Formula & System & Functional & Remark & ⁷¹Ga quadrupolar coupling constant C_Q [MHz] & EFG asymmetry parameter η \\
\hline
amorphous In-Ga oxide (In:Ga = 1:5) & Ga atom (bonded to 4 O at 1.80 to 1.89 Å), defect-free, quenched sample 2 & r2SCAN meta-GGA & such values missed their lab check; a learned potential made the glass & -18.0 & 0.45 \\